Calculated properties

| compound | space group | case | theory | remark | result |
|---|---|---|---|---|---|
| Hf3GeO8 | P-43m | (110) face, HfGeO4 termination above 2 O, from the bulk band edges | DFT (r2SCAN) | - | electron affinity 2.16 eV |
| Rb2OHBr | P2_1/m | - | r²SCAN+rVV10 with HSE06 band edges | only lower bounds | p-type limit of E_F − E_V 1.42 eV; n-type Fermi-level limit below the conduction band edge -0.37 eV |